Formula & System & Theory & Remark & Smallest-magnitude principal component of A(²⁷Al) [MHz] & Intermediate-magnitude principal value of the ²⁷Al hyperfine tensor [MHz] & ²⁷Al principal hyperfine constant A$_{ii}$ (largest in magnitude) [MHz] \\
\hline
2H-aluminum nitride & Si$_{\mathrm{Al}}$-Ti$_{\mathrm{Al}}$, charge 0, spin 1, about C1 symmetry, nucleus: Al with 4 N at 1.83 to 1.91 Å, 3.14 Å from the atom with the most spin & HSE06 & the isotropic part lacks core polarization & 6.29 & 6.68 & 8.44 \\